Calculated properties

compound & space group & system & functional & remark & result \\
\hline
SrAg6Sn2 & P4/mmm & Pb substituting for Ag (14-fold site), 1 in 24 & r2SCAN & - & substitution energy 0.62 eV \\
Au3Ag2In(100) slab & Pmmn & 7.2 Å film & WC & - & work function Φ 4.73 eV \\
rock salt PbSe & Fm-3m & Ni replacing Pb (Ni_Pb), 1 in 16 & PBEsol+DMFT & - & max. long-lived d moment (PM state) 0.904 Bohr magnetons; instantaneous d-shell moment (maximum over sites) 1.042 Bohr magnetons \\
MgPd8 & I4/mmm & (100) surface, 8.2 Å film & PBEsol & - & mean density of states in a window of roughly ±0.2 eV centred on EF 1.499 states/eV per atom \\
Ag5F4Br(100) slab & I4/m & 11.7 Å film & WC & - & EA 5.17 eV \\
Sc4AsBi3 & Cmmm & neutral Bi vacancy (site 1 of 2), 32-atom cell, from the pure elements & PBEsol & - & E_form 2.31 eV \\
CdZn5SeTe5 & P3m1 & Sb replacing Se (Sb_Se), 1 in 4 & r2SCAN & - & substitution energy 2.37 eV \\
CaCuP2(001) slab & Cmcm & 12.8 Å film & LDA & doubtful: the cells may differ in a second way, such as a distortion that only some of them made, so their differences needn't come from the stated change & mean density of states in a window of roughly ±0.2 eV centred on EF 0.180 states/eV per atom \\
Ir4Co & I4/m & - & PBEsol & - & lowest optical phonon frequency at Γ (imaginary shown as negative) 137.5 cm^-1 \\
KAgLa2Cd2F12 & P-6 & - & r2SCAN & - & mixing enthalpy with respect to P-6 KLaCdF6 and P-6 AgLaCdF6 0.841 meV atom⁻¹ \\
Ag2HgSnS2Se2 & Fmm2 & Si substituting for Sn, 1 in 4 & r2SCAN & - & lattice parameter a 8.165 Å; length of lattice vector b 8.389 Å; unit cell dimension c 12.06 Å; average of the 4 shortest interatomic distances from the doping site 2.230 Å; change in average atomic volume -2.217 % \\
Ag8PdZnAl2 & I4mm & far pair & PBEsol & doubtful & pair interaction energy (negative = attractive) 0.167 eV \\
ordered Ga0.8Al0.2P0.4As0.6 & Imm2 & Ge replacing As (Ge_As) (site 2 of 3), 1 in 15 & PBEsol & doubtful & substitution energy 1.50 eV \\
NbWIrO9 & P3 & neutral O vacancy defect (Vac_O) (next to 1 Nb and 1 W), 36-atom cell, from the pure elements & HSE06 & doubtful: it includes the strain energy of another functional's geometry & E_form -0.59 eV \\
HfTi2SiO8 & P2 & neutral Ti vacancy defect (Vac_Ti) (site 1 of 2), 24-atom cell, from the pure elements & r2SCAN & - & E_form 15.14 eV \\
La3Ni2Si3 & Cmcm & (110) surface, 7.6 Å film & r2SCAN & - & mean density of states in a window of roughly ±0.2 eV centred on EF 0.716 states/eV per atom \\
Sr2LaInTe4 & P2/m & neutral Sr vacancy defect (Vac_Sr) (site 1 of 2), 32-atom cell & r²SCAN+D3(BJ)-ATM & doubtful: the moment doesn't fit the electron count, so bands are partly filled on this k-mesh & net magnetic moment of the simulation cell (spin only) 1.001 Bohr magnetons; largest local spin magnetic moment μ_spin 0.137 Bohr magnetons \\
WCo & P63/mmc & Ir replacing Co (Ir_Co), 1 in 18 & LDA & doubtful: it includes the strain energy of another functional's geometry & substitution energy 0.15 eV \\
Mg3ScNi4 & P4/mmm & neutral Sc vacancy, 32-atom cell & r2SCAN & - & average outward relaxation of the first-neighbor shell around the defect -0.051 Å; displacement d_max of the most displaced host atom 0.107 Å \\
Zr6CO & R32 & neutral C interstitial, 32-atom cell, from the pure elements & GAM & doubtful: it includes the strain energy of another functional's geometry & E_form -0.25 eV \\
CuB2C8N8 & - & 2D sheet & HSE12 & - & EA 5.44 eV \\
A15 Nb3Pt & Pm-3n & Pb replacing Nb (Pb_Nb), 4.17% Pb & PBEsol & - & mean density of states in a window of roughly ±0.4 eV centred on EF 0.979 states/eV per atom \\
Ca2AlNbO6 & P21/c & (010) surface, 8.1 Å film & PBEsol & - & γ_surf 1.47 J/m2 \\
Mg3Cd4Se2Te5 & P1 & Hg replacing Cd (Hg_Cd) (site 1 of 4), 1 in 8 & r2SCAN & - & lattice parameter a 4.524 Å; length of lattice vector b 7.809 Å; unit cell dimension c 13.46 Å; average of the 4 shortest interatomic distances from the doping site 2.839 Å; change in average atomic volume 0.059 % \\